compound; space group; functional; calculated smallest direct gap [eV]
GaAlPAs; P3m1; GW (G0W0 from PBE); 1.946
Sn2GeSiO8; Cmm2, No. 35; PBE0@PBE; 4.031